Formula & Symmetry & Case & Method & Remark & E_form [eV] \\
\hline
La2AgSi & P21/m & neutral Ag vacancy, 32-atom cell, from the pure elements & DFT (r2SCAN) & - & 0.81 \\
Sn4GeSi9 & Cm & neutral v_Sn defect (site 4 of 4), 42-atom supercell, elemental reference states & r²SCAN+rVV10 & doubtful: a label or description may not fit the structure that was computed & 1.85 \\
SrCu2B2O6 & I4/mcm & neutral F_i defect, 44-atom supercell, elemental reference states & DFT (PBEsol) & not the ground state & -2.14 \\
InAl7PAs7 & Cm & neutral v_As defect (site 1 of 5), 32-atom supercell, elemental reference states & DFT (PBEsol) & - & 3.81 \\
In3Ga4AsSb6 & P1 & neutral v_In defect (site 3 of 3), 28-atom supercell, elemental reference states & DFT (r2SCAN) & - & 2.44 \\
TiCuAl5 & R3m & neutral Cu_Al defect (site 1 of 5), 28-atom supercell, elemental reference states & DFT (r2SCAN) & - & -0.03 \\
L21 ScNi2Ga & - & neutral Ni_Sc defect, 32-atom supercell, elemental reference states & MACE-MPA-0 (machine-learned potential) & - & 1.56 \\
In2TiO5 (indium titanate) & Cmcm & neutral v_In defect, 48-atom supercell, elemental reference states & DFT (LDA) & doubtful: it includes the strain energy of another functional's geometry & 9.08 \\
CsMgTlF4 & I4mm & neutral Tl-on-Cs antisite, 35-atom cell, from the pure elements & DFT (LDA) & - & 2.62 \\
Sc4CoZnGa2 & R-3m & neutral Zn-on-Co antisite, 32-atom cell, from the pure elements & DFT (r2SCAN) & - & -0.08 \\
ScHf2NiCu2Al3 & Amm2 & neutral v_Cu defect, 36-atom supercell, elemental reference states & DFT (PBEsol) & - & 1.73 \\
YSc3C2S2 & P3m1 & neutral C_S defect (next to 3 Sc and 3 Y), 32-atom supercell, elemental reference states & DFT (PBEsol) & - & 6.17 \\
Ca6LaTe8 & I4/mmm & neutral v_Ca defect, 30-atom supercell, elemental reference states & hybrid DFT (HSE06) & doubtful: it includes the strain energy of another functional's geometry & 6.34 \\
In3Al3P5Sb & Cm & neutral P vacancy (site 1 of 5), 36-atom cell, from the pure elements & MACE-MPA-0 (machine-learned potential) & - & 3.23 \\
SrNiSn2Ge & I4mm & neutral v_Sr defect, 25-atom supercell, elemental reference states & DFT (LDA) & doubtful: it includes the strain energy of another functional's geometry & 3.19 \\
Ga6Al2NP7 & Cm & neutral v_Al defect (site 2 of 2), 48-atom supercell, elemental reference states & TM & doubtful: it includes the strain energy of another functional's geometry & 4.63 \\
AuGa2Se4 & P-42m & neutral v_Ga defect, 28-atom supercell, elemental reference states & hybrid DFT (HSE06) & doubtful: it includes the strain energy of another functional's geometry & 2.35 \\
HfTiCr4 & F-43m & neutral Hf_Cr defect, 24-atom supercell, elemental reference states & DFT (r2SCAN) & - & 1.47 \\
BaIr2BP & I4mm & neutral P vacancy, 25-atom cell, from the pure elements & hybrid DFT (HSE06) & doubtful: it includes the strain energy of another functional's geometry & 3.17 \\
AgIn & P6/mmm & neutral v_In defect (site 1 of 2), 36-atom supercell, In-rich conditions & hybrid DFT (HSE06) & doubtful: it includes the strain energy of another functional's geometry & 0.59 \\
Mg6Y2Zr & P6/mmm & neutral H_i defect, 27-atom supercell, elemental reference states & hybrid DFT (HSE06) & doubtful: it includes the strain energy of another functional's geometry & -0.67 \\
Ta2Ru3Si2 & R3m & neutral Si_Ru defect (site 1 of 3), 28-atom supercell, elemental reference states & DFT (PBEsol) & - & 3.37 \\
Ca3N & P63/mcm & neutral H_i defect, 24-atom supercell, Ca-rich conditions & hybrid DFT (HSE06) & doubtful: it includes the strain energy of another functional's geometry & -0.64 \\
FrLiPo & P4/nmm & neutral v_Fr defect, 24-atom supercell, elemental reference states & optB86b-vdW & doubtful: it includes the strain energy of another functional's geometry & 2.42 \\